First-principles data

| Crystal | Space group | System | Functional | Magnetic moment [Bohr magnetons per atom] | experiment |
|---|---|---|---|---|---|
| iron | Fm-3m | (001) facet, 10.2 Å slab | DFT-PBE | 1.8 | - |
| MnNiTe2 | P-3m1 | (10-10) surface, 13.9 Å film | DFT-PBEsol | 0.8 | - |
| MnSb4 | P-1 | - | RPBE | 0.6 | - |
| CoFe | Cmme | - | DFT-r2SCAN | 2.3 | CoFe (CuZn type, Pm-3m): saturation moment per atom = 2.35 μB (0 K, ordered state) |